Calculated properties

RPBE gives the (100) surface of A15 V3Pd (space group Pm-3n) an E_ad of H using RPBE of -0.78 eV, an E_ad of S using RPBE of -3.153 eV and a difference in energy of adsorption (H minus S) at the GGA-RPBE level of 2.38 eV.
RPBE gives the (0001) trigonal Co2Ir surface (space group No. 164) (slab: large) an E_ad of H using RPBE of -0.087 eV.
RPBE gives the (100) face-centered cubic zirconium surface an E_ad of H using RPBE of -0.66 eV, a ΔE_OH* (RPBE) of -1.654 eV and an E_ads(H) − E_ads(OH) (RPBE) of 1.00 eV.
RPBE gives the (110) orthorhombic BaCuSn2 surface (space group No. 63) an E_ad of H using RPBE of 0.03 eV.
RPBE predicts that the (130) surface of Ta3GaN (space group Cmcm) has an E_ad of H using RPBE of -0.71 eV.
RPBE predicts that the (010) monoclinic Pd6P surface (space group No. 14) has an E_ad of H using RPBE of -0.384 eV, a ΔE_CO* (RPBE) of -1.30 eV and an E_ads(H) − E_ads(CO) (RPBE) of 0.92 eV.
RPBE predicts that the (001) surface of Mn4Al11 (space group P-1) has an E_ad of H using RPBE of -0.32 eV.
RPBE predicts that rhombohedral Pd12Cu6Sb (space group No. 148) has an E_ad of H using RPBE of -0.46 eV, a ΔE_OH* (RPBE) of 0.60 eV and an E_ads(H) − E_ads(OH) (RPBE) of -1.06 eV.